Computed values

crystal & case & method & remark & result \\
\hline
a free-standing (111) film of 8 cation layers cut from polar orthorhombic (Pca21) HfO2 & polar axis c, in-plane lattice relaxed, with areas as cut, bare & r2SCAN+rVV10 & not checked against measurements & lower principal in-plane strain from the bulk's lattice (positive if tensile) -0.73 %; higher principal in-plane strain from the bulk's lattice (positive if tensile) -0.44 % \\
freestanding (111)-oriented cubic Fm-3m ZrO2 thin film with a thickness of 5 cation layers & in-plane lattice relaxed, with areas as cut, bare, held to its symmetry & r2SCAN+rVV10 & not checked against measurements; keeps its phase only while its symmetry is held & lower principal in-plane strain from the bulk's lattice (positive if tensile) -2.25 %; higher principal in-plane strain from the bulk's lattice (positive if tensile) -2.25 %; energy gained by relaxing the in-plane lattice 36.0 meV per cation \\
polar o-phase (Pca21) Hf0.5Zr0.5O2 (101) film with 8 layers of metal ions and vacuum on both sides & clean slab, polar axis along c, alternating Hf/Zr layers, in-plane lattice constants optimized, areas and face polarity labels taken from the as-cut slab & r2SCAN+rVV10 & not checked against measurements; the film left that phase as it relaxed, and what it became depends on the search & lower principal in-plane strain from the bulk's lattice (positive if tensile) -10.09 %; higher principal in-plane strain from the bulk's lattice (positive if tensile) 4.80 %; energy gained by relaxing the in-plane lattice 212.7 meV per cation \\
a free-standing (100) film of 8 cation layers cut from anatase (I41/amd) TiO2 & in-plane lattice relaxed, with areas as cut, bare & r2SCAN+rVV10 & not checked against measurements & lower principal in-plane strain from the bulk's lattice (positive if tensile) -0.90 %; higher principal in-plane strain from the bulk's lattice (positive if tensile) -0.41 %; energy gained by relaxing the in-plane lattice 4.2 meV per cation \\